According to DFT (r2SCAN), Y₂Co₂Sn (space group C2/c, no. 15) has a n(Sn 5p) per atom summed over filled states of 3.2 and an occupied Sn 5p band centre relative to EF of -2.73 eV.
According to DFT (r2SCAN), Ag2Zn6Ga3 (space group P-1) has a n(Ga 4p) per atom summed over filled states of 2.9 and an occupied Ga 4p band centre relative to EF of -3.91 eV.
At the DFT (r2SCAN) level, Y₂Si₂O₇ (space group P2₁/m, no. 11) shows a n(Y 4d) per atom summed over filled states of 1.1, a centroid of the occupied Y 4d PDOS (E_VBM = 0) of -2.59 eV, a n(Si 3p) per atom summed over filled states of 0.9, a centroid of the occupied Si 3p PDOS (E_VBM = 0) of -3.67 eV, a n(O 2p) per atom summed over filled states of 5.1 and a centroid of the occupied O 2p PDOS (E_VBM = 0) of -2.13 eV.
According to DFT (r2SCAN), Rb₂Rh(NO₃)₅·H₂O (space group P1̄, no. 2) has a n(H 1s) per atom summed over filled states of 0.4, a centroid of the occupied H 1s PDOS (E_VBM = 0) of -8.17 eV, a n(O 2p) per atom summed over filled states of 4.5 and a centroid of the occupied O 2p PDOS (E_VBM = 0) of -3.78 eV.
At the DFT (r2SCAN) level, Na₂UMo₂O₁₀ (space group P2₁2₁2₁, no. 19) shows a n(O 2p) per atom summed over filled states of 4.7 and a centroid of the occupied O 2p PDOS (E_VBM = 0) of -1.91 eV.
At the r²SCAN+rVV10 level, Cs6WAs4 (space group P63mc) shows a n(Cs 5p) per atom summed over filled states of 5.9, a centroid of the occupied Cs 5p PDOS (E_VBM = 0) of -9.81 eV, a n(W 5d) per atom summed over filled states of 4.8, a centroid of the occupied W 5d PDOS (E_VBM = 0) of -2.31 eV, a n(As 4s) per atom summed over filled states of 1.7 and a centroid of the occupied As 4s PDOS (E_VBM = 0) of -9.74 eV.
According to DFT (r2SCAN), Sc₅Ru₄Ga (space group P4/mmm, no. 123) has a n(Sc 3d) per atom summed over filled states of 1.8, an occupied Sc 3d band centre relative to EF of -1.81 eV, a n(Ru 4d) per atom summed over filled states of 7.5, an occupied Ru 4d band centre relative to EF of -1.72 eV, a n(Ga 4s) per atom summed over filled states of 1.2 and an occupied Ga 4s band centre relative to EF of -6.40 eV.
According to DFT (r2SCAN), Mn₃Pd₂Au (space group P4/mmm, no. 123) has a n(Mn 3d) per atom summed over filled states of 5.4, an occupied Mn 3d band centre relative to EF of -3.76 eV, a n(Pd 4d) per atom summed over filled states of 9.4, an occupied Pd 4d band centre relative to EF of -3.70 eV, a n(Au 5d) per atom summed over filled states of 9.7 and an occupied Au 5d band centre relative to EF of -5.25 eV.
At the DFT (r2SCAN) level, Zr2Ru5B2Sb (space group P4/mbm) shows a n(Zr 4d) per atom summed over filled states of 2.8, an occupied Zr 4d band centre relative to EF of -2.71 eV, a n(Ru 4d) per atom summed over filled states of 7.4, an occupied Ru 4d band centre relative to EF of -2.70 eV, a n(B 2p) per atom summed over filled states of 2.4 and an occupied B 2p band centre relative to EF of -4.10 eV.
At the DFT (r2SCAN) level, Ba₃Rh₂ (space group R3̄, no. 148) shows a n(Ba 5p) per atom summed over filled states of 6.0, an occupied Ba 5p band centre relative to EF of -13.69 eV, a n(Rh 4d) per atom summed over filled states of 9.0 and an occupied Rh 4d band centre relative to EF of -1.47 eV.
According to DFT (r2SCAN), Y₆Co₂Ga (space group Immm, no. 71) has a n(Y 4d) per atom summed over filled states of 2.1, an occupied Y 4d band centre relative to EF of -1.51 eV, a n(Co 3d) per atom summed over filled states of 7.9, an occupied Co 3d band centre relative to EF of -1.95 eV, a n(Ga 4s) per atom summed over filled states of 1.2 and an occupied Ga 4s band centre relative to EF of -6.17 eV.
According to DFT (r2SCAN), Sr₅PtAg (space group P2₁/m, no. 11) has a n(Pt 5d) per atom summed over filled states of 9.6, an occupied Pt 5d band centre relative to EF of -2.88 eV, a n(Ag 4d) per atom summed over filled states of 9.9 and an occupied Ag 4d band centre relative to EF of -5.03 eV.
At the DFT (r2SCAN) level, Ag₄Te₂S (space group C2/m, no. 12) shows a n(S 3p) per atom summed over filled states of 5.0 and an occupied S 3p band centre relative to EF of -3.32 eV.
According to DFT (r2SCAN), ScCmO₄ (space group P4/mmm, no. 123) has a n(Sc 3d) per atom summed over filled states of 1.1, an occupied Sc 3d band centre relative to EF of -3.12 eV, a Cm 6d PDOS per atom integrated over occupied states of 1.3, an occupied Cm 6d band center relative to the Fermi level of -3.73 eV, a Cm 5f PDOS per atom integrated over occupied states of 6.8 and an occupied Cm 5f band center relative to the Fermi level of -2.24 eV.
According to DFT (r2SCAN), La₁₄MgAl (space group P4/mmm, no. 123) has a n(La 5d) per atom summed over filled states of 2.4, an occupied La 5d band centre relative to EF of -0.90 eV, a n(La 4f) per atom summed over filled states of 0.1, an occupied La 4f band centre relative to EF of -0.58 eV, a n(Al 3p) per atom summed over filled states of 2.1 and an occupied Al 3p band centre relative to EF of -1.22 eV.
At the DFT (r2SCAN) level, CeCuIn (space group P6̄2m, no. 189) shows a n(Ce 5d) per atom summed over filled states of 2.3, an occupied Ce 5d band centre relative to EF of -2.00 eV, a n(Ce 4f) per atom summed over filled states of 1.2, an occupied Ce 4f band centre relative to EF of -0.29 eV, a n(Cu 3d) per atom summed over filled states of 9.7 and an occupied Cu 3d band centre relative to EF of -3.22 eV.
According to DFT (r2SCAN), Y2RuGa3 (space group P63/mmc) has a n(Y 4d) per atom summed over filled states of 2.0, an occupied Y 4d band centre relative to EF of -2.25 eV, a n(Ru 4d) per atom summed over filled states of 7.4, an occupied Ru 4d band centre relative to EF of -1.98 eV, a n(Ga 4s) per atom summed over filled states of 1.0 and an occupied Ga 4s band centre relative to EF of -6.75 eV.
At the DFT (r2SCAN) level, SrNi₃Zn₉ (space group C2/m, no. 12) shows a n(Ni 3d) per atom summed over filled states of 9.1, an occupied Ni 3d band centre relative to EF of -1.79 eV, a n(Zn 3d) per atom summed over filled states of 10 and an occupied Zn 3d band centre relative to EF of -7.57 eV.
At the r²SCAN+rVV10 level, C₁₂H₂₈BrN (space group I4̄, no. 82) shows a n(Br 4p) per atom summed over filled states of 5.7 and a centroid of the occupied Br 4p PDOS (E_VBM = 0) of -0.08 eV.
At the DFT (r2SCAN) level, TiPt₄Zn₃ (space group Pmma, no. 51) shows a n(Ti 3d) per atom summed over filled states of 2.9, an occupied Ti 3d band centre relative to EF of -2.89 eV, a n(Pt 5d) per atom summed over filled states of 9.2, an occupied Pt 5d band centre relative to EF of -3.71 eV, a n(Zn 3d) per atom summed over filled states of 10 and an occupied Zn 3d band centre relative to EF of -7.53 eV.
According to DFT (r2SCAN), Ti₂Nb (space group P2₁/m, no. 11) has a n(Ti 3d) per atom summed over filled states of 2.9, an occupied Ti 3d band centre relative to EF of -1.26 eV, a n(Nb 4d) per atom summed over filled states of 4.5 and an occupied Nb 4d band centre relative to EF of -1.65 eV.
According to DFT (r2SCAN), Ag₂Au (space group C2/m, no. 12) has a n(Ag 4d) per atom summed over filled states of 9.9, an occupied Ag 4d band centre relative to EF of -4.68 eV, a n(Au 5d) per atom summed over filled states of 9.8 and an occupied Au 5d band centre relative to EF of -4.29 eV.
At the DFT (r2SCAN) level, NbW₂Mo (space group Immm, no. 71) shows a n(Nb 4d) per atom summed over filled states of 4.2, an occupied Nb 4d band centre relative to EF of -2.53 eV, a n(W 5d) per atom summed over filled states of 4.9, an occupied W 5d band centre relative to EF of -2.67 eV, a n(Mo 4d) per atom summed over filled states of 5.2 and an occupied Mo 4d band centre relative to EF of -2.57 eV.
At the DFT (r2SCAN) level, YScAu₄Al₂ (space group R3̄m, no. 166) shows a n(Y 4d) per atom summed over filled states of 2.2, an occupied Y 4d band centre relative to EF of -2.83 eV, a n(Sc 3d) per atom summed over filled states of 2.0, an occupied Sc 3d band centre relative to EF of -2.88 eV, a n(Au 5d) per atom summed over filled states of 9.6 and an occupied Au 5d band centre relative to EF of -5.30 eV.
According to r²SCAN+rVV10, C2H2N10Rb2 (space group P21/c) has a n(H 1s) per atom summed over filled states of 0.5 and a centroid of the occupied H 1s PDOS (E_VBM = 0) of -7.31 eV.
At the DFT (r2SCAN) level, LaRh₂Sb (space group Pnma, no. 62) shows a n(La 5d) per atom summed over filled states of 2.1, an occupied La 5d band centre relative to EF of -2.48 eV, a n(La 4f) per atom summed over filled states of 0.2, an occupied La 4f band centre relative to EF of -1.67 eV, a n(Rh 4d) per atom summed over filled states of 8.5 and an occupied Rh 4d band centre relative to EF of -2.12 eV.
According to DFT (r2SCAN), Mg₂ScTi₃S₈ (space group R3̄m, no. 166) has a n(Sc 3d) per atom summed over filled states of 1.6, a n(Ti 3d) per atom summed over filled states of 2.6, an occupied Ti 3d band centre relative to EF of -2.84 eV, a n(S 3p) per atom summed over filled states of 5.0 and an occupied S 3p band centre relative to EF of -3.85 eV.
According to DFT (r2SCAN), ScNi₂RuC (space group P4/mmm, no. 123) has a n(Sc 3d) per atom summed over filled states of 1.8, an occupied Sc 3d band centre relative to EF of -3.02 eV, a n(Ni 3d) per atom summed over filled states of 8.8, an occupied Ni 3d band centre relative to EF of -2.51 eV, a n(Ru 4d) per atom summed over filled states of 7.2 and an occupied Ru 4d band centre relative to EF of -3.13 eV.
According to DFT (r2SCAN), Y₈GeSi₃Se₄ (space group R3̄m, no. 166) has a n(Si 3p) per atom summed over filled states of 3.3, an occupied Si 3p band centre relative to EF of -1.32 eV, a n(Se 4p) per atom summed over filled states of 4.7 and an occupied Se 4p band centre relative to EF of -3.95 eV.
At the DFT (r2SCAN) level, La₄NiPd (space group P4/mcc, no. 124) shows a n(Pd 4d) per atom summed over filled states of 9.2 and an occupied Pd 4d band centre relative to EF of -3.33 eV.
According to r²SCAN+rVV10, Ca₄PbBiF (space group Cmcm, no. 63) has a n(Bi 6p) per atom summed over filled states of 4.9, a centroid of the occupied Bi 6p PDOS (E_VBM = 0) of -2.22 eV, a n(F 2p) per atom summed over filled states of 5.8 and a centroid of the occupied F 2p PDOS (E_VBM = 0) of -8.33 eV.
At the r²SCAN+rVV10 level, C₆H₁₈N₄O₄ (space group P2₁/c, no. 14) shows a n(N 2p) per atom summed over filled states of 4.2 and a centroid of the occupied N 2p PDOS (E_VBM = 0) of -4.48 eV.